DFT results

* TiSiO4 (Pmma): PBE (remark: doubtful) mean electron mass 1.38 electron masses
* Cd2Zn2S3Se (Pm): PBE+D3 mean electron mass 0.12 electron masses
* HgSnBr6, sheet: PBE+D3(BJ) (remark: doubtful) mean electron mass 1.82 electron masses
* H2Hg2SiO5 (Imm2, no. 44): PBEsol mean electron mass 0.31 electron masses
* Hf2ZrS2Se4, 2D sheet, uniaxial strain of +0.75% in the sheet plane, transverse to the shortest primitive vector: r2SCAN (remark: doubtful) mean electron mass 0.43 electron masses
* aluminum hydride (AlH3) (R-3c, no. 167), -2% [0001] uniaxial strain: LDA mean electron mass 0.32 electron masses
* indium scandium nitride (In5ScN6) (Pmm2, no. 25): LDA (remark: doubtful: the gap is so narrow that the bands may be inverted) mean electron mass 0.07 electron masses
* barium lanthanum niobium oxide (Ba2LaNbO6) (C2/m, no. 12), ε_biax = -2.4% in the (010) plane: PBEsol (remark: doubtful) mean electron mass 0.78 electron masses
* manganese titanium molybdenum oxide (Mn2TiMoO7) (Cm, no. 8): PBEsol+U (remark: doubtful) mean electron mass 2.21 electron masses
* SnGeSi8C10 (Pm), +3.6% shear strain between [001] and [010]: PBEsol mean electron mass 0.32 electron masses
* Al4Ga4P5As3 (Cm, no. 8): PBE (remark: doubtful) mean electron mass 0.17 electron masses
* GeSSe (P3m1, no. 156): r2SCAN+D3(BJ) (remark: doubtful: the gap is so narrow that the bands may be inverted) mean electron mass 0.33 electron masses